r2SCAN run on Sc2Zr4In3 in C2/m finished: plasma frequency = 1.46 eV, root-mean-square Fermi velocity = 1.60 ×10⁵ m/s, resistivity–mean free path product (ρλ) = 39.9 ×10⁻¹⁶ Ω m², smallest intraband plasma frequency = 1.40 eV, ωp,max = 1.50 eV, ρλ along the most favorable axis = 38.3 ×10⁻¹⁶ Ω m²
r2SCAN+U run on MgMnF6 in R-3 finished: ab-plane effective electron mass = 7.5 mₑ, electron m* (∥ c) = 4.2 mₑ
r2SCAN+rVV10 run on C14H11BrClNO in P-1 finished: average net Bader charge per C atom = 0.12 e, average net Bader charge per H atom = 0.11 e, average net Bader charge per O atom = -1.21 e, average net Bader charge per N atom = -1.34 e, average net Bader charge per Br atom = -0.06 e, average net Bader charge per Cl atom = -0.26 e
r2SCAN run on Y3Ge2Se in Immm finished: Y 4d partial density of states at the Fermi level per eV per Y atom = 0.34, Ge 4s partial density of states at the Fermi level per eV per Ge atom = 0.005, Ge 4p partial density of states at the Fermi level per eV per Ge atom = 0.67, Se 4p partial density of states at the Fermi level per eV per Se atom = 0.094